DFT results

| Compound | Space group | Method | Result |
|---|---|---|---|
| Mg4Zn3Sb2O12 | C2/c | r²SCAN | K/μ 1.98; P-wave velocity VP 6.86 km/s; transverse sound velocity 3.77 km/s; Debye velocity 4.20 km/s; ΘD 559 K; minimum lattice contribution to the thermal conductivity 1.6 W/(m K) |
| Ag2CuGeS4 | I-4 | r²SCAN | L* value 49; CIELAB red-green coordinate a* -10; b* coordinate in CIELAB colour space -5; C* (CIELAB color) 11 |
| ScPt2Sn2 | P21/m | r²SCAN | number of 5p electrons per tin atom in filled states 2.7; EF-referenced center of mass of the occupied Sn 5p partial DOS -3.69 eV |
| Co3SnB | Pm-3m | r²SCAN | mean atoms-in-molecules (AIM) charge on Co -0.01 e; mean atoms-in-molecules (AIM) charge on Sn 0.53 e; mean atoms-in-molecules (AIM) charge on B -0.50 e |
| Ca2CrRhO6 | P21/c | HSE06 | max abs(m) in Cr atomic spheres 1.79 μ_B; max abs(m) in Rh atomic spheres 0.53 μ_B |
| KAg2F4 | C2/c | HSE06 | max abs(m) in Ag atomic spheres 0.57 μ_B; max abs(m) in F atomic spheres 0.10 μ_B |
| Ta2WTe6 | C2/m | r²SCAN+rVV10 | average Bader volume per Ta atom 15.1 Å3; average Bader volume per W atom 17.8 Å3; average Bader volume per Te atom 31.8 Å3 |
| SrNi2O4 | P21/m | r²SCAN+U | magnetic moment 0.29 μB per atom |
| V2F7 | C2/c | r²SCAN+U | average volume per atom 14.3 Å3/atom |
| RuIr | P-6m2 | r²SCAN | real relative permittivity (n² − k²) at 633 nm 1.7; imaginary part of the dielectric function at 633 nm 44 |
| Ag2AuPSe4 | I-4 | r²SCAN+rVV10 | mass density 6.44 g cm⁻³ |
| VCr2Ir3 | Cmmm | r²SCAN | stiffness coefficient c44 187 GPa; stiffness coefficient c55 191 GPa; stiffness coefficient c66 211 GPa |